{"formula": "reaction Al(CH3)2Cl* → Al(CH3)Cl* + CH3* on Al-terminated RuAl(100) precovered with 3.1 (Cp) per nm²", "case": "1.61 nm² surface supercell", "xc": "r²SCAN+rVV10//rev-vdW-DF2", "remark": "the same calculation in rev-vdW-DF2 missed its lab check on clean surfaces' barriers; the saddle has no imaginary mode on a rigid slab", "activation energy (Ea) relative to the adsorbed reactant state [eV]": 1.57}
{"formula": "bcc Mo Σ5 (210)[001] symmetrical tilt grain boundary with Sb impurity", "case": "1 solute atom per 0.89 nm²", "xc": "GGA-PBEsol", "remark": "only its sign in r2SCAN was checked against measurements", "change in ideal work of separation per segregant atom, Rice-Wang thermodynamic model, segregant at its most favourable site on either fracture surface (negative if embrittling) [eV]": -2.71}
{"formula": "zinc-blende InP", "sg": "F-43m", "case": "N on P's site next to P on In's site, in its lowest form at each charge", "xc": "HSE", "remark": "the pair may not be bound", "formation energy change ΔE_form at the VBM for defect charge +2 and a -1.5% hydrostatic change in cell volume [meV]": -189, "formation energy change ΔE_form at the VBM for defect charge +2 and a +1.5% hydrostatic change in cell volume [meV]": 172, "ΔEf at -2% biaxial strain in the (001) plane, lowest-energy defect orientation, q = +2, EF = E_VBM [meV]": -150, "ΔEf at +2% biaxial strain in the (001) plane, lowest-energy defect orientation, q = +2, EF = E_VBM [meV]": 359, "change in defect formation energy at -1% strain under uniaxial stress along [110] for charge state +2, most favorable orientation, Fermi level at the VBM [meV]": 10, "change in defect formation energy at +1% strain under uniaxial stress along [110] for charge state +2, most favorable orientation, Fermi level at the VBM [meV]": 58}
{"formula": "zinc blende boron nitride", "case": "B antisite on the N site, charge +3, spin 1/2, about C1 symmetry, nucleus: B with 3 N at 1.52 to 1.57 Å and 1 B at 1.74 Å, 1.74 Å from the atom with the most spin", "xc": "DD-PBE0 on HSE06 geometries", "remark": "this charge is never the stable one", "¹¹B isotropic HFCC [MHz]": 44.4, "¹¹B anisotropic hyperfine constant b (A∥ = a + 2b) [MHz]": 17.9, "¹¹B nuclear quadrupole coupling eQV_zz/h [MHz]": 0.93, "net unpaired spin inside the atomic Voronoi polyhedron [electrons]": 0.183}
{"formula": "beta-gallium sesquioxide", "sg": "C2/m, #12", "case": "complex of C on the O site and Fe on the Ga site, charge +3, spin 2, on the Ga site with 6 O at a mean 2.00 Å and the O site with 3 Ga at a mean 1.87 Å, about Cs symmetry, nucleus: Ga with 4 O at 1.79 to 1.92 Å, 2.8 Å from the atom with the most spin, mean of 2 alike", "xc": "PBEsol on HSE06 geometries", "e²qQ/h for ⁶⁹Ga [MHz]": 34.3, "net unpaired spin inside the atomic Voronoi polyhedron [electrons]": 0.002}
{"formula": "adsorbed N(CH3)2 on RhAl(110) (mixed Al/Rh termination, Cl precoverage 4.0 nm⁻²)", "case": "1.01 nm² surface supercell", "xc": "rev-vdW-DF2", "remark": "the layer rearranges into a higher form than its reference, and a lower one may exist", "q_Bader(ads) [e]": -0.58, "adsorbate-induced work function change [eV]": -0.22, "highest harmonic wavenumber of the adsorbate [cm⁻¹]": 2966}
{"formula": "clean W(110) surface", "case": "C atom (in C10H10Hf; bonded to H and 2 C, and to 2 W of the surface; one of 2 alike) of reacted HfCp2Me2 (split into C10H10Hf (on W) and 2 × CH3 (on W)), at a coverage of 0.88/nm²", "xc": "RPBE ΔSCF on r²SCAN+rVV10 geometries", "remark": "not checked against measurements; other products may be lower", "core-level C 1s binding-energy shift (relative to C bonded to H, 2 C and Hf in gaseous HfCp2Me2, after adding the adsorbate-free surface's work function) [eV]": -0.82}
{"formula": "cubic ordered Ga0.75Al0.25P", "sg": "P-43m, #215", "case": "Sn on the Al site, ordered phase of the alloy", "xc": "r²SCAN with HSE06 band edges", "remark": "a further charge may be stable; this method missed its lab check", "upper limit of the stable charge-state range [e]": 1, "lower limit of the stable charge states [e]": 0.00}
{"formula": "β-Si3N4(0001) surface terminated with 6.0 NH2 and 6.0 NH per nm²", "case": "loss peak (mostly the scissor of NH2 bonded to Si) in the infrared difference spectrum (after less before, reacting groups only, field normal to the surface, 20 cm-1 line width) of the step Ru(chd)(CO)3 → Ru(chd)(CO)2* + CO (chd = 1,3-cyclohexadiene), 1.5 nm² supercell", "xc": "r²SCAN+rVV10", "remark": "not checked against measurements; the product may have lower forms", "IR intensity loss per cell (equivalent single line of the same peak height) [km/mol]": 100}
{"formula": "cubic AlSc", "sg": "Pm-3m, #221", "case": "vacancy-mediated Ru diffusion, substitutional on the Al site, paired with V_Al", "xc": "PBEsol on r²SCAN geometries", "remark": "not checked against measurements; the whole cell distorts, so it may depend on the cell's size; an upper bound; activation energies built on it missed their lab check", "Em (3D) [eV]": 2.74, "energy of the highest solute–vacancy exchange transition state above the lowest-energy solute–vacancy pair [eV]": 2.57}
{"formula": "AlEt3 adsorbed on fluorinated anatase TiO2(101), with 5.2 terminal F and 5.2 bridging F per nm²", "case": "coverage 0.86 per nm², reacted: split into AlC2H5 (on F) and C4H10 (unbound), 2 Al-C bonds opened and 1 C-C bond formed", "xc": "rev-vdW-DF2//r²SCAN+rVV10", "remark": "not checked against measurements; electrons probably enter the slab's conduction band, so it's sensitive to the cell and method; counts from the monomer, though the vapour can be largely dimers; other products may be lower", "reactive chemisorption energy, gas-phase reference (negative = exothermic) [eV]": -4.20}
{"formula": "polar orthorhombic (Pca21) Hf0.5Zr0.5O2 with Lu on 6.25% of the cation sites and compensating vacancies on 1.56% of the O sites", "case": "(111) film at +2% biaxial strain, one quasi-random Hf15Zr15Lu2O63 cell, uniform polarization reversal with the polar and spacer layers swapping roles", "xc": "HSE06 on r²SCAN+rVV10 geometries", "remark": "not checked against measurements", "energy barrier to polarisation reversal, ΔEb [meV per formula unit]": 29.6}
{"formula": "O vacancy whose neighbors include 2 N in place of 2 O, near the interface of a-Al2O3 on a-InGaZnO4", "case": "6.4 Å into the a-InGaZnO4 from interface 1", "xc": "HISS", "remark": "one site in one model; includes a wider rearrangement of the stack; an unsure charge correction; the same calculation in HSE06 missed its lab check", "(+5/+4) charge transition level above the a-InGaZnO4 VBM [eV]": 1.63}
{"formula": "cubic gold dialuminide (AuAl2)", "sg": "Fm-3m, #225", "case": "Hf on the Au site, chemical potentials bounded by the elemental phases or spontaneous vacancy formation, competing compounds not considered", "xc": "r²SCAN", "remark": "not checked against measurements", "defect formation energy of dissolved Hf, Au-rich chemical potentials, bulk Hf reference [eV]": 3.91, "defect formation energy of dissolved Hf, Al-rich chemical potentials, bulk Hf reference [eV]": 2.46}
{"formula": "wurtzite Al0.67Sc0.33N(0001) capacitor with short-circuited Pt(111) electrodes", "case": "8 cation planes thick, ordered alloy with zigzag chains of the rarer cation, fcc Pt strained to fit the film, abrupt single-domain model, with Hf in place of all the outermost cations at its top interface, polarized away from the top interface, planes counted from the interface that the polarization points away from", "xc": "r²SCAN+rVV10", "remark": "not checked against measurements", "out-of-plane polar displacement of cations relative to anions in cation layer 1 [Å]": 0.02, "out-of-plane polar displacement of cations relative to anions in cation layer 2 [Å]": 0.46, "out-of-plane polar displacement of cations relative to anions in cation layer 3 [Å]": 0.48, "out-of-plane polar displacement of cations relative to anions in cation layer 4 [Å]": 0.48, "out-of-plane polar displacement of cations relative to anions in cation layer 5 [Å]": 0.48, "out-of-plane polar displacement of cations relative to anions in cation layer 6 [Å]": 0.48}
{"formula": "initially bare GaAs(110), after adsorbing 5.9 F per nm²", "case": "removal of one surface atom as AsF3(g), 1.35 nm² cell", "xc": "RPBE//r²SCAN+rVV10", "remark": "not checked against measurements; a rebuilt layer, which a real surface needn't reach; an upper bound", "E_rem, lowest value among the sites found, any ligands sourced from the surface [eV]": 3.00}
{"formula": "regular Si-Si bond with added N near the interface of SiO2 on Si0.75Ge0.25(001) strained to Si", "case": "at a depth of 1.6 Å in the Si0.75Ge0.25 from interface 1", "xc": "r²SCAN", "remark": "one site in one model; one charge is only metastable; the defect moves or rebonds away from this site; its rebonding leaves an atom further out short of a bond; the same calculation in HSE06 missed its lab check", "defect transition level (+1/0) above EV of Si0.75Ge0.25 [eV]": 0.63}
{"formula": "a single Ni adatom at a close-packed step of Ir(100)", "xc": "r²SCAN+rVV10", "remark": "this method missed its lab check on metal adatoms; functionals disagree on its spin", "adatom adsorption energy at the lower step edge, referenced to the isolated atom (negative if bound) [eV]": -5.246}
{"formula": "Ni replacing Si at the NiSi2(111)/TiN(111) coincidence interface (Si-terminated NiSi2, N-terminated TiN)", "case": "0.88 nm² per antisite atom, 7:12 surface unit cells, rotation angle 10.9°, misfit strains of -2.8% and -2.8% taken up by TiN", "xc": "r²SCAN", "remark": "not checked against measurements; an idealized interface, with no sites tried inside the TiN", "minimum segregation energy over all sites, relative to a substitutional site in bulk NiSi2 (negative if bound) [eV]": 0.68}
{"formula": "cubic gold (Au)", "sg": "Fm-3m, #225", "case": "freestanding 0.71 nm thick membrane with (111) surface orientation, made, 3 atomic planes, ordered array of 6.8 O adatoms per nm² on the upper surface, at 300 K, current flow in the [1-21] direction", "xc": "RPBE on rescaled r²SCAN geometries", "remark": "not checked against measurements; partly reconstructed from the ideal cut", "width-normalised ballistic conductance for a chemical potential shift of -0.2 eV [G₀/nm]": 4.71, "width-normalised ballistic conductance for a chemical potential shift of -0.1 eV [G₀/nm]": 4.83, "width-normalised ballistic conductance for a chemical potential shift of +0.1 eV [G₀/nm]": 4.89, "width-normalised ballistic conductance for a chemical potential shift of +0.2 eV [G₀/nm]": 4.91}
{"formula": "a-InGaZnO4 (6.9 OH/nm²)", "case": "band of the O-H stretch of hydrogen-bonded OH bonded to Ga and In (the higher in wavenumber of 2 such; one mode per cell) at the reacting site before the step O-SiH2(NEt2)* + H2O → O-SiH2(OH)* + HNEt2 (earlier: SiH2(NEt2)2 binds at O-H and loses NEt2 as HNEt2), 1.2 nm² supercell", "xc": "r²SCAN+rVV10", "remark": "not checked against measurements; one small patch, and a learned potential made the glass", "IIR per cell (E ⊥ surface) [km/mol]": 11}
{"formula": "monoclinic HfO2", "sg": "P21/c", "case": "Nb on Hf's site next to Si on Hf's site, charge 0, spin 1/2, about C1 symmetry, nucleus: Hf with 7 O at 2.05 to 2.25 Å, 3.42 Å from the atom with the most spin", "xc": "HSE", "remark": "hardly checked against measurements for such a metal; the isotropic part lacks core polarization", "Hf-177 isotropic HFCC [MHz]": 12.2, "axial part (A∥ − A_iso)/2 of the ¹⁷⁷Hf hyperfine tensor [MHz]": -0.27}
{"formula": "hydroxylated wurtzite ZnO(0001) (5.6 bridging OH per nm²) with adsorbed SiH2I2", "case": "coverage 0.92 per nm², reacted: split into SiH2 (on O) and 2 × I (on Zn), 2 I-Si bonds opened", "xc": "rev-vdW-DF2//r²SCAN+rVV10", "remark": "not checked against measurements; the slab has an unscreened polarization field; other products may be lower", "reactive chemisorption energy, gas-phase reference (negative = exothermic) [eV]": -5.05}
{"formula": "4H-carborundum", "case": "interstitial Pt, 4H polytype, charge +1, spin 1/2, about C1 symmetry, nucleus: C with 4 Si at 1.88 to 1.90 Å, 2.99 Å from the atom with the most spin", "xc": "DD-PBE0 on HSE06 geometries", "A_iso(¹³C) [MHz]": 21.1, "anisotropic ¹³C HFC A_aniso (A∥ = A_iso + 2A_aniso) [MHz]": 3.61, "net unpaired spin inside the atomic Voronoi polyhedron [electrons]": 0.035}
{"formula": "O-vacancy–N complex near the interface of non-crystalline Al2O3 on ZnO(11-20)", "case": "0.5 Å into the a-Al2O3 from interface 1", "xc": "HISS", "remark": "one site in one model; includes a wider rearrangement of the stack; the same calculation in HSE06 missed its lab check", "defect transition level (+3/+2) above EV of ZnO [eV]": 1.25, "defect transition level (+2/+1) above EV of ZnO [eV]": 1.34, "defect transition level (+1/0) above EV of ZnO [eV]": 2.17}
{"formula": "the aqueous cleavage of the Ge-N bond of GeF3-NH2 (a cluster model of the oxidised surface of a nitride of Ge) by F⁻", "case": "3 further explicit waters, etchant at 1 mol/L, associative path", "xc": "LC-ωPBE-D3(BJ)/SMD//B3LYP-D4", "remark": "this method missed its lab check", "Gibbs energy of the Ge–F bond-forming transition state TS4 referenced to infinitely separated reactants at 25 °C [kJ mol⁻¹]": -26.0, "G(INT4, adduct) − G(separated reactants) at 25 °C [kJ mol⁻¹]": -98.4, "free energy of TS5 (Ge-N bond breaking) at 25 °C with respect to the separated reactants [kJ mol⁻¹]": -23.0, "G(product complex) − G(separated reactants) at 25 °C [kJ mol⁻¹]": -85.4}
{"formula": "zinc blende gallium monophosphide", "sg": "F-43m, #216", "case": "Pt on the Ga site, spin magnetic moments of 0 and 1 μB in charge states -1 and -2, respectively", "xc": "HSE", "remark": "the spin is unsure", "configuration coordinate displacement ΔQ for the -1/-2 transition [amu^½ Å]": 4.48, "maximum atomic displacement between charge states -1 and -2 [Å]": 0.21}
{"formula": "OH-terminated amorphous Ta2O5 (4.7 OH nm⁻²)", "case": "C atom (in C6H17HfN2O; bonded to 3 H and N; one of 2 alike) of the adsorbed product of the step O-Hf(NEtMe)3* + H2O → O-Hf(NEtMe)2(OH)* + HNEtMe (earlier: Hf(NEtMe)4 binds at O-H and loses NEtMe as HNEtMe), at a coverage of 0.79/nm²", "xc": "PBEsol ΔSCF on r²SCAN+rVV10 geometries", "remark": "not checked against measurements; one small patch, and a learned potential made the glass; the surface is metastable, as it has a lower form; the product may have lower forms", "C 1s core-level shift (CLS) vs. C bonded to 3 H and N in gas-phase TEMAH, averaged over 4 such atoms [eV]": -0.75}
{"formula": "single-layer MoS2 with an amorphous Al2O3 overlayer", "case": "O dangling bond (backed by two Al) (charge -1; 1.6 Å into the amorphous Al2O3 from the interface; nearest its centre are O at 0.0 Å, Al at 1.7 Å and Al at 1.7 Å) in a stack", "xc": "PBEsol on HSE06+D3(BJ) geometries", "remark": "atoms' shifts narrowly missed their lab check; one small model of the interface", "defect-induced initial-state O 1s CLS of a single atom at 3.1 Å from the centre of the defect [eV]": -0.57, "defect-induced initial-state S 2p CLS of a single atom at 3.1 Å from the centre of the defect [eV]": -0.32, "defect-induced initial-state O 1s CLS of a single atom at 3.2 Å from the centre of the defect [eV]": -0.59, "defect-induced initial-state O 1s CLS of a single atom at 3.7 Å from the centre of the defect [eV]": -0.29, "initial-state Al 2p core-level shift (CLS) in binding energy due to the defect for a single atom at 3.8 Å from its centre (lower in value of 2 inequivalent sites there) [eV]": -0.48, "defect-induced chemical shift of the aluminum 2p binding energy (initial state, one atom, higher-valued of 2 environments at 3.8 Å from the defect centre) [eV]": -0.32}
{"formula": "short-circuited Ru(0001)/Hf0.5Zr0.5O2(111)/Ru(0001) capacitor with a polar Pca2_1 film", "case": "6 cation planes thick, ordered alloy, hcp Ru strained to fit the film, abrupt single-domain model, polarization counted from cubic fluorite, with Zn in place of all the outermost cations and 1 O removed for each outermost cation at its top interface, polarized away from the top interface", "xc": "PBEsol on r²SCAN+rVV10 geometries", "remark": "not checked against measurements", "out-of-plane internal field E_int in the film (positive if parallel to the polarization) [MV/cm]": -6.3}
{"formula": "NH2 on hydroxylated m-ZrO2 (-111) with 2.3 on-top OH, 2.3 bridging OH and 2.3 co-adsorbed H2O molecules per nm²", "case": "adsorbed without dissociation, 0.75/nm²", "xc": "r²SCAN+rVV10", "deformation energy of the surface [eV]": 0.18, "adsorbate deformation energy [eV]": 0.02, "interaction energy between the distorted adsorbate and distorted surface [eV]": -1.28, "nonlocal correlation contribution to the adsorption energy (dispersion) [eV]": -0.15, "ΔZPVE upon adsorption [eV]": 0.13, "highest harmonic vibrational frequency of the adsorbate [cm⁻¹]": 3520}
{"formula": "m-Hf0.5Zr0.5O2 (001) slab in vacuum (P21/c, 6 cation layers)", "case": "Hf/Zr alternating planes, 2×1 cell, bare surfaces, 2 Gd_Hf and 1 V_O per 53 Å² cell, dopants in the surface cation layer of the face whose vacuum level was lower before doping", "xc": "r²SCAN on r²SCAN+rVV10 geometries", "remark": "not checked against measurements", "dopant solution energy (bixbyite Gd2O3 consumed, monoclinic HfO2 formed) [eV per Gd]": -0.193, "change in the vacuum-level step ΔE_vac due to doping (high-E_vac minus low-E_vac surface, labeled before doping) [eV]": 0.76}